formula & symmetry & functional & formation energy [eV/atom] \\
\hline
Zr$_3$HfTi$_2$Pd$_6$ & No. 65 & DFT-r2SCAN & -0.59 \\